Computed values

compound, space group, theory, remark, highest optical phonon frequency at Γ [cm⁻¹]
Mg3CuZn2O6, Cm, MACE-MPA-0 (machine-learned potential), without LO-TO splitting, 549
Y2Ni2SiTe, R3m, PET-OMat-S (machine-learned potential), without LO-TO splitting, 271